DFT results

When the N_Ga defect in GaN (gallium mononitride) (charge +2, atom: N with 3 Ga at 1.86 to 1.88 Å, 2.7 Å from the defect) is calculated with r2SCAN ΔSCF (remark: such values missed their lab check), the core-level N 1s binding-energy shift (relative to the perfect crystal) is -0.78 eV, the initial-state part of the N 1s shift (relative to the perfect crystal) is -0.78 eV and the final-state (screening) part of the N 1s shift (relative to the perfect crystal) is 0.00 eV. We ran ωB97X-D3(BJ) on gaseous InH2Me⁺ (doublet, cation of: dihydrido(methyl)indium) and found that its Hirshfeld charge on the In atom is 0.83 e, its Hirshfeld charge on each lone H on the central In is -0.04 e, its Hirshfeld charge on the methyl ligand is 0.24 e, its Hirshfeld spin population on the In atom is 0.18, its Hirshfeld spin population on each lone H on the central In is 0.03 and its Hirshfeld spin population on the methyl ligand is 0.77. When AlCaPd in Pbcm (relaxed using the r2SCAN functional, c the shortest axis and b the longest) is calculated with r2SCAN with spin–orbit coupling + Boltzmann transport with a constant mean free path (remark: the same calculation in r2SCAN missed its lab check; so anisotropic that a polycrystal's value can lie far from the mean), the apparent carrier density from the size of the mean Hall coefficient at 295 K is 1.13 ×10²² cm⁻³ and the Hall mobility at 295 K per nm of mean free path is 2.62 cm²/(V s). When AlF adsorbed on Al-terminated γ-TiAl(110) is calculated with rev-vdW-DF2, the zero-point energy change on adsorption is 0.04 eV, the net Bader charge on the adsorbate is -0.29 e, the work function change on adsorption (one adsorbate per 1.37 nm²) is 0.34 eV and the highest harmonic wavenumber of the adsorbate is 794 cm-1. When the O_i–O_i pair in 4H-carborundum in P63mc (4H polytype, charge -1, spin 1/2, about C1 symmetry, nucleus: O with 1 C at 1.42 Å and 2 Si at 1.63 to 2.10 Å, part of the defect, 3.0 Å from the atom with the most spin) is calculated with hybrid DFT (HSE06) (remark: this charge is never the stable one), the isotropic ¹⁷O hyperfine coupling a is 1.62 MHz, the axial ¹⁷O hyperfine coupling b (A∥ = a + 2b) is -0.40 MHz, the quadrupole coupling eQVzz/h of ¹⁷O is -7.78 MHz, the field-gradient asymmetry η is 0.30 and the net spin on the atom (in its Voronoi cell) is 0.000 electrons. When HfI4 adsorbed on hydroxylated α-Al2O3(0001), with 15.3 bridging OH per nm² (coverage 0.73 per nm², intact) is calculated with r2SCAN+rVV10, the net Bader charge on the adsorbate is -0.01 e and the vacuum level shift on adsorption is 2.10 eV. When an O atom (neighbours Ga at 1.83 Å (which has 4 O), Zn at 1.95 Å (4 O), In at 2.04 Å (6 O); 2.49 Å from the defect) at interstitial H (charge -1; as H on metal; nearest metals Zn at 1.6 Å, Zn at 1.7 Å, Zn at 2.9 Å, In at 2.9 Å and Ga at 3.0 Å) in a-In–Ga–Zn–O with cation ratio In:Ga:Zn = 5:1:3 is calculated with HSE06 on r2SCAN geometries (remark: such values missed their lab check; a learned potential made the glass; usually not the lowest form at this charge), the quadrupole coupling C_Q of ¹⁷O is 5.95 MHz and the field-gradient asymmetry η is 0.60. When the gas-phase ion-pair formation e⁻ + CF3COMe → CF3CO⁻ + CH3⁺ + e⁻ (parent molecule: 1,1,1-trifluoroacetone) is calculated with PBE0-D3(BJ)//ωB97X-D3(BJ) (remark: not checked against measurements), the thermochemical threshold energy at 0 K is 12.37 eV.